With HSEsol, we obtain for Ni2PtFe3 (Pmma, #51) an electronic DOS in a window of about ±0.4 eV centered on the Fermi energy of 0.438 states/eV per atom, a spin polarization near the Fermi level of -48.64 % and a highest spin moment of any atom of 3.392 Bohr magnetons.
With PBEsol, we obtain for FeMo4CoAl6 (Amm2) an electronic DOS in a window of about ±0.4 eV centered on the Fermi energy of 0.851 states/eV per atom.
Calculations on Al4PdNiMn2 (Pmmm, #47) with SOGGA yield an electronic DOS in a window of about ±0.4 eV centered on the Fermi energy of 0.524 states/eV per atom, a spin polarization near the Fermi level of -31.16 % and a highest spin moment of any atom of 2.119 Bohr magnetons.
With mBEEF, we obtain for HgCuAgGeSe4 (Ama2, #40) an electronic DOS in a window of about ±0.4 eV centered on the Fermi energy of 0.395 states/eV per atom.
Calculations on Ti2Ag (Fmmm) with HSE06 yield an electronic DOS in a window of about ±0.4 eV centered on the Fermi energy of 0.454 states/eV per atom.
Calculations on PtNiCo2Hf4 (Pmm2, #25) with r2SCAN yield an electronic DOS in a window of about ±0.4 eV centered on the Fermi energy of 0.682 states/eV per atom.
With rev-vdW-DF2, we obtain for Ta2Sn2SSe7 (P3m1, #156) an electronic DOS in a window of about ±0.4 eV centered on the Fermi energy of 0.363 states/eV per atom.
With r2SCAN, we obtain for ZnCa (P4/mmm, #123) an electronic DOS in a window of about ±0.4 eV centered on the Fermi energy of 0.643 states/eV per atom.
With MS-B86bl, we obtain for Ir8HfMg3 (P3m1, #156) (lattice fixed to that of Mg3HfCo8) an electronic DOS in a window of about ±0.4 eV centered on the Fermi energy of 0.442 states/eV per atom.
With r²SCAN+rVV10, we obtain for Pt2SnHfSe8 (C2/m, #12) an electronic DOS in a window of about ±0.4 eV centered on the Fermi energy of 0.178 states/eV per atom.
Calculations on Ni3PtCo2Mn2 (C2/m, #12) with WC (remark: not the ground state) yield an electronic DOS in a window of about ±0.4 eV centered on the Fermi energy of 1.313 states/eV per atom and a highest spin moment of any atom of 3.018 Bohr magnetons.
With PBEsol, we obtain for PbCu2BeTe4 (Ama2, #40) an electronic DOS in a window of about ±0.4 eV centered on the Fermi energy of 0.388 states/eV per atom and a configurational energy (I-4 ordering taken as zero) of 8.872 meV atom⁻¹.
With EV93, we obtain for FeGaZn3O6 (R3m, #160) an electronic DOS in a window of about ±0.4 eV centered on the Fermi energy of 0.226 states/eV per atom, a spin polarization near the Fermi level of -65.11 % and a highest spin moment of any atom of 2.408 Bohr magnetons.
With r2SCAN, we obtain for Nb3W6Mo2 (C2/m) an electronic DOS in a window of about ±0.4 eV centered on the Fermi energy of 0.430 states/eV per atom.
Calculations on MoP2 (Pa-3, #205) with r2SCAN yield an electronic DOS in a window of about ±0.4 eV centered on the Fermi energy of 0.667 states/eV per atom, a spin polarization near the Fermi level of 49.70 %, a Hill-averaged shear modulus GH of 9.14 GPa, an aggregate Young's modulus Y (VRH) of 26.74 GPa, a highest spin moment of any atom of 1.980 Bohr magnetons and an energy relative to the C2/m phase of 617.9 meV atom⁻¹.
With PBEsol, we obtain for Pt9MnY2 (I4/mmm, #139) (lattice fixed to that of Sc2MnPt9) an electronic DOS in a window of about ±0.4 eV centered on the Fermi energy of 0.726 states/eV per atom, a spin polarization near the Fermi level of 21.33 % and a highest spin moment of any atom of 3.746 Bohr magnetons.
Calculations on Al2Cu12MgLi (Imm2, #44) with MGGAC yield an electronic DOS in a window of about ±0.4 eV centered on the Fermi energy of 0.253 states/eV per atom.
Calculations on Ca3Fe2O4Cl2 (I4/mmm) (on the lattice of Sr3Fe2O4Cl2) with BEEF-vdW yield an electronic DOS in a window of about ±0.4 eV centered on the Fermi energy of 0.317 states/eV per atom, a spin polarization near the Fermi level of -65.95 % and a highest spin moment of any atom of 3.185 Bohr magnetons.
Calculations on InAg2Gd (P4/mmm, #123) (P4/mmm ordering, 67% unlike pairs) with PBEsol yield an electronic DOS in a window of about ±0.4 eV centered on the Fermi energy of 1.082 states/eV per atom, a spin polarization near the Fermi level of -44.40 %, a highest phonon frequency at q = 0 for the cell used in the calculation of 141.8 cm⁻¹, a highest spin moment of any atom of 7.147 Bohr magnetons and a configurational energy (Fm-3m ordering taken as zero) of 156.2 meV atom⁻¹.
With r²SCAN+D3(BJ), we obtain for Sn3TaSSe7 (P3m1, #156) (-1% biaxial strain parallel to (0001)) an electronic DOS in a window of about ±0.4 eV centered on the Fermi energy of 0.198 states/eV per atom, an energy difference ΔE with respect to the unstrained lattice of 2.262 meV atom⁻¹ and an average of the two in-plane principal stresses (tension taken as positive) of -1.532 GPa.
With AM05, we obtain for Ru6TaTi5 (Cmmm, #65) (biaxially strained by -3% in the (100) plane, cell otherwise fixed) an electronic DOS in a window of about ±0.4 eV centered on the Fermi energy of 0.437 states/eV per atom.
Calculations on Mo15Ta (Pm-3m, #221) (+0.5% biaxial strain parallel to (001)) with r²SCAN+SOC yield an electronic DOS in a window of about ±0.4 eV centered on the Fermi energy of 0.563 states/eV per atom.
With EV93, we obtain for SnZnCu2S4 (Ama2, #40) an electronic DOS in a window of about ±0.4 eV centered on the Fermi energy of 0.315 states/eV per atom.
With SCAN, we obtain for La5Sb3 (P63/mcm, #193) an electronic DOS in a window of about ±0.4 eV centered on the Fermi energy of 0.972 states/eV per atom.